DFT results

We ran rVV10 on WMo3O12 (space group Pm) (uniaxial strain ∥ [100]: +1%) and found that its distance from oxygen to the furthest atom in its first coordination sphere is 1.966 Å and its average strain perpendicular to the loading direction is -0.304 %. We ran DFT-PBEsol on CdMnGeO4 (space group Imma) and found that its distance from oxygen to the furthest atom in its first coordination sphere is 2.292 Å. We ran DFT-PBEsol on yttrium niobate (space group Cmmm) (at 1.5 gigapascals) and found that its distance from oxygen to the furthest atom in its first coordination sphere is 2.042 Å and its volume strain εV is -0.834 %. We ran DFT-PBEsol on In3Ag5O4 (space group C2/m) (at 12 gigapascals) and found that its distance from oxygen to the furthest atom in its first coordination sphere is 2.111 Å and its volume strain εV is -12.60 %. We ran DFT-PBE on NbOS (space group Cmmm) (at 3 gigapascals) and found that its distance from oxygen to the furthest atom in its first coordination sphere is 2.094 Å and its volume strain εV is -1.827 %. When GeSi2O6 (space group C222) is calculated with DFT-PBE, the distance from oxygen to the furthest atom in its first coordination sphere is 1.759 Å. We ran DFT-PBE on PbAl2HfO6 (space group Imm2) and found that its distance from oxygen to the furthest atom in its first coordination sphere is 2.119 Å. We ran DFT-PBEsol on Si2As2O (space group Cmc21) ((100) biaxial strain, ε = -2.25%) and found that its distance from oxygen to the furthest atom in its first coordination sphere is 1.674 Å and its strain perpendicular to the (100) plane is 0.576 %.